formula	system	theory	remark	Arrhenius activation energy of the reaction from the adsorbed state (250 °C) [eV]	log10 of the rate constant of the reaction from the adsorbed state in s⁻¹ (250 °C)	log10 of the reverse rate constant in s⁻¹ (250 °C)	Arrhenius activation energy of desorption of the gaseous product (250 °C) [eV]	log10 of the rate constant of desorption of the gaseous product in s⁻¹ (250 °C)	log10 of the reaction probability per collision (250 °C)
methylated amorphous SiO2 as a model for SiOCH, with 2.8 Si–CH3 nm⁻² and 1.4 OH nm⁻²	reaction Ru(tmm)(CO)3 → Ru(tmm)(CO)2* + CO (Ru(tmm)(CO)3 = tricarbonyl(trimethylenemethane)ruthenium) at a full inhibitor layer of methanesulfonic acid (bound by MeSO3H + OH* → CH3SO3* + H2O; 0.7 per nm²), 1.45 nm² surface unit cell, gas-phase pressure of 10 Pa	transition-state theory on HSE06-D3(BJ)//r2SCAN+rVV10	not checked against measurements; one patch of a glass that a learned potential made; the slab may have a lower form; with estimated vibrations	1.81	-4.4	10.3	0.23	11.8	-17.5